Simulation summary

[r2SCAN+rVV10 with HSE06 band edges] TaSi2(10-10) contact to CaO2(001) (remark: this method failed a lab check: a barrier's change between two metals on one substrate): E_c − E_F at the interface = 0.876 eV, E_F − E_v at the interface = 4.23 eV
[r2SCAN+rVV10 with HSE06 band edges] NiSi2(111) contact to AlInP2(112) [zincblende (110)] (remark: this method failed a lab check: a barrier's change between two metals on one substrate): E_c − E_F at the interface = 1.03 eV, E_F − E_v at the interface = 1.16 eV
[r2SCAN+rVV10 with HSE06 band edges] Y5Ge3(10-10) contact to MgAl2C2(10-11) (remark: this method failed a lab check: a barrier's change between two metals on one substrate): E_c − E_F at the interface = 1.06 eV, E_F − E_v at the interface = 1.47 eV
[r2SCAN+rVV10 with HSE06 band edges] Ta2C(01-11) contact to InGaSb2(100) [zincblende (110)] (remark: this method failed a lab check: a barrier's change between two metals on one substrate): E_c − E_F at the interface = -0.0128 eV, E_F − E_v at the interface = 0.125 eV